1. Ti3Pd5 (P4/mmm), +0.8% biaxial strain in the (110) plane: DFT (PBEsol) volume 15.2 Å³/atom
2. MgSc2In (P4/mmm): BEEF-vdW lowest optical phonon at the zone centre (negative if imaginary) 134.2 cm⁻¹
3. TiSnS2Te2 (P3m1), on the lattice of ZrSnS2Te2: r2SCAN+D3(BJ) (remark: without LO-TO splitting) highest zone-center phonon 301 cm-1
4. ordered W0.75Mo1.25Ta (Imm2): hybrid DFT (HSE06) formation energy -0.12 eV/atom
5. SrPbS2O8 (P-3m1): hybrid DFT (HSE06) volume 16.2 Å³/atom
6. HfVTi2N4 (Cmmm): TM density of states within about 0.2 eV of the Fermi level 0.463 states/eV per atom
7. zinc-blende CdSe (F-43m): PET-OMat-S (machine-learned potential) mean lattice thermal conductivity at 300 K 10.33 W/(m K), mean lattice thermal conductivity at 300 K with a single isotope of each element 10.64 W/(m K) [measured: CdSe (wurtzite, P63mc): thermal conductivity = 0.09 W/(cm K) (300 K)]
8. AgCoSe2 (I-42d): MACE-MPA-0 (machine-learned potential) formation energy -0.10 eV/atom
9. SrTa2O6 (P4/mmm): DFT (r2SCAN) calculated band gap 2.30 eV [measured: SrTa2O6 (orthorhombic, Pnma): band gap = 4.4 eV]
10. ScAlF6 (Fm-3m): DFT (r2SCAN) (remark: without LO-TO splitting) highest zone-center phonon 686 cm-1
11. ZrV2Ru3 (P4/mmm): DFT (PBEsol) volume 14.5 Å³/atom
12. Sn2TaNbO7 (Cm), +2% uniaxial strain along [001]: DFT (PBEsol) static dielectric constant 36.1
13. CsCl-type KH (Pm-3m): hybrid DFT (HSE06) calculated smallest direct gap 4.728 eV
14. Cd3Zn4S6Se (R3m): DFT (PBEsol) formation energy -0.70 eV/atom
15. ZrNb5 (Cmmm), at 7.5 GPa: HISS calculated band gap 0.00 eV
16. GeSi6C (P3m1): DFT (r2SCAN) density of states within about 0.2 eV of the Fermi level 0.071 states/eV per atom
17. AgSbTe (C2/c): PET-OMat-S (machine-learned potential) shear modulus (Hill average) 11.32 GPa, Young's modulus (Hill average) 28.57 GPa, Poisson's ratio (Hill average) 0.262, longitudinal speed of sound in a polycrystal 2.292 km/s, transverse speed of sound in a polycrystal 1.302 km/s, elastic Debye temperature 139.3 K
18. VRh (P2/m), +1% biaxial strain in the (001) plane: DFT (r2SCAN) (remark: without LO-TO splitting) highest zone-center phonon 293 cm-1
19. Ca2Mg2SnGe (Imma): hybrid DFT (HSE06) volume 25.8 Å³/atom
20. CuAl3 (C2/c): r2SCAN+SOC volume 14.7 Å³/atom
21. La2AsBi (R-3m): DFT (PBEsol) elastic constant C13 47.72 GPa, elastic constant C33 90.20 GPa, elastic constant C44 51.22 GPa, Poisson's ratio (Hill average) 0.269, longitudinal speed of sound in a polycrystal 3.790 km/s, transverse speed of sound in a polycrystal 2.130 km/s
22. B7NP6 (I-4m2), -1.2% uniaxial strain along [001]: hybrid DFT (HSE06) calculated smallest direct gap 1.235 eV, energy relative to the unstrained cell 1.796 meV/atom, uniaxial stress, positive in tension -4.358 GPa
23. BaPdInAl2 (I4mm): r2SCAN+SOC density of states within about 0.2 eV of the Fermi level 0.466 states/eV per atom
24. Cs2SeI4 (I4/mmm): SCAN+rVV10 electron effective mass 0.52 m_e
25. W2VC2Si (Cm): DFT (PBEsol) density of states within about 0.2 eV of the Fermi level 0.542 states/eV per atom, shear modulus (Hill average) 111.8 GPa, Young's modulus (Hill average) 289.4 GPa, Drude plasma energy (mean over directions) 3.304 eV, resistivity times mean free path, ρλ (mean over directions) 12.69 10⁻¹⁶ Ω m², Poisson's ratio (Hill average) 0.294
26. BaCuAs (P-6m2): DFT (LDA) elastic constant C44 34.41 GPa, Poisson's ratio (Hill average) 0.251, longitudinal speed of sound in a polycrystal 4.240 km/s, transverse speed of sound in a polycrystal 2.446 km/s, elastic Debye temperature 282.2 K
27. Hg2AlBiO6 (R3), on the lattice of Cd2AlBiO6: DFT (r2SCAN) lowest optical phonon at the zone centre (negative if imaginary) 66.94 cm⁻¹
28. Cu2In (Cmcm): vdW-DF3-opt1 (remark: doubtful: it includes the strain energy of another functional's geometry) formation energy 0.03 eV/atom [measured: Cu2In (η, P63/mmc): formation enthalpy = -24 kJ/mol]
29. MgAg4Sn (F-43m), on the lattice of MgCu4Sn: OFR2 density of states within about 0.2 eV of the Fermi level 0.126 states/eV per atom
30. LaYCu2In6 (Amm2): PET-MAD-S 1.6 (machine-learned potential) volume 23.0 Å³/atom
31. K3La3S3Te2Se (Cm): DFT (PBEsol) mean electronic relative permittivity 5.617, long-wavelength refractive index (mean over directions) 2.370
32. Ca2GaSi3 (Pmm2): HISS+SOC density of states within about 0.2 eV of the Fermi level 0.327 states/eV per atom